Computed values

ordered ZnSe0.5Te0.5 (space group Cm), neutral point defect V_Se (site 1 of 3), 36-atom cell, from the pure elements; HSE06 hybrid DFT (remark: doubtful: it includes the strain energy of another functional's geometry); defect formation enthalpy ΔHf: 3.60 eV
La3Pt2Zn4 (space group C2/m), neutral point defect La_i, 27-atom cell, from the pure elements; vdW-DF-cx (remark: doubtful: it includes the strain energy of another functional's geometry); defect formation enthalpy ΔHf: 1.25 eV
CsK2Au3Sb2 (space group R-3m), neutral Cs-on-K antisite, 32-atom cell, from the pure elements; PET-OMat-S (machine-learned potential); defect formation enthalpy ΔHf: 0.06 eV
AgZn5 (space group P-62m), neutral point defect V_Zn (next to 2 Ag and 10 Zn), 36-atom cell, Zn-rich; HSE06 hybrid DFT (remark: doubtful: it includes the strain energy of another functional's geometry); defect formation enthalpy ΔHf: 0.26 eV
Ni6In2N (space group Fm-3m), neutral In vacancy, 36-atom cell, from the pure elements; PET-OMat-S (machine-learned potential); defect formation enthalpy ΔHf: 1.64 eV
Ga3AlP3Sb (space group Pmm2), neutral point defect Ga_Sb, 32-atom cell, from the pure elements; optPBE-vdW (remark: doubtful: it includes the strain energy of another functional's geometry); defect formation enthalpy ΔHf: 0.33 eV
Ba2Se3 (space group Cmc21), neutral Ba vacancy, 30-atom cell, Se-rich; DFT (PBEsol); defect formation enthalpy ΔHf: 0.40 eV
ZrCuSiP (space group P4/nmm), neutral point defect V_Zr, 32-atom cell, from the pure elements; PET-OMAD-S (machine-learned potential); defect formation enthalpy ΔHf: 4.69 eV
Al4P2AsSb (space group Amm2), neutral point defect Sb_P, 48-atom cell, from the pure elements; r2SCAN meta-GGA; defect formation enthalpy ΔHf: 1.02 eV
Nb2RuSi2 (space group C2/m), neutral point defect H_i, 30-atom cell, from the pure elements; AM05 (remark: doubtful: it includes the strain energy of another functional's geometry); defect formation enthalpy ΔHf: -0.53 eV
MgTiCu4 (space group P4/mmm), neutral point defect V_Ti, 24-atom cell, from the pure elements; MACE-MPA-0 (machine-learned potential); defect formation enthalpy ΔHf: 1.86 eV
HfRh2Zn (space group P4/mmm), neutral point defect V_Rh, 32-atom cell, from the pure elements; HSE06 hybrid DFT (remark: doubtful: it includes the strain energy of another functional's geometry); defect formation enthalpy ΔHf: 3.33 eV
IrCo6Ni (space group P-6m2), neutral Co vacancy (site 1 of 2), 24-atom cell, from the pure elements; PET-OMat-S (machine-learned potential); defect formation enthalpy ΔHf: 1.76 eV
MgTi5Ni6 (space group C2/m), neutral Mg-on-Ti antisite (site 3 of 3), 24-atom cell, from the pure elements; r²SCAN+rVV10 (remark: doubtful: it includes the strain energy of another functional's geometry); defect formation enthalpy ΔHf: -0.12 eV
Y8As4PSe3 (space group R-3m), neutral point defect As_Se, 32-atom cell, from the pure elements; PET-MAD-S 1.6 (machine-learned potential); defect formation enthalpy ΔHf: 0.50 eV
In4Ga4As3Sb5 (space group Pmm2), neutral point defect V_As (site 2 of 3), 32-atom cell, from the pure elements; WC (remark: doubtful: it includes the strain energy of another functional's geometry); defect formation enthalpy ΔHf: 2.38 eV
VPd5Au2 (space group I4/mmm), neutral point defect H_i, 32-atom cell, from the pure elements; r2SCAN meta-GGA (remark: doubtful: the cells may be in different spin or electronic states, so their differences needn't come from the stated change); defect formation enthalpy ΔHf: -0.31 eV
Au3Ag2In (space group Pmmn), neutral point defect V_Ag, 24-atom cell, from the pure elements; DFT (PBEsol); defect formation enthalpy ΔHf: 0.59 eV
ordered Hg0.625Zn0.375Te (space group P1), neutral point defect Zn_Te (site 4 of 8), 32-atom cell, from the pure elements; r2SCAN meta-GGA; defect formation enthalpy ΔHf: 2.34 eV
ordered Hf0.75Zr0.25O2 (space group P-42m), neutral point defect Hf_i, 24-atom cell, from the pure elements; r2SCAN meta-GGA; defect formation enthalpy ΔHf: 5.06 eV
Sc4RuCu2Zn (space group R-3m), neutral point defect V_Ru, 32-atom cell, from the pure elements; SevenNet-0 (machine-learned potential); defect formation enthalpy ΔHf: 1.63 eV
RaCuB2O5 (space group C2), neutral B vacancy, 27-atom cell, from the pure elements; r2SCAN meta-GGA; defect formation enthalpy ΔHf: 9.34 eV
W3B2 (space group P4/mbm), neutral point defect V_W (6-fold site), 30-atom cell, W-rich; MS0 (remark: doubtful: it includes the strain energy of another functional's geometry); defect formation enthalpy ΔHf: 1.85 eV
NiCuAl4 (space group P-3m1), neutral point defect V_Al (12-fold site), 24-atom cell, from the pure elements; r²SCAN-L (remark: doubtful: it includes the strain energy of another functional's geometry); defect formation enthalpy ΔHf: 1.13 eV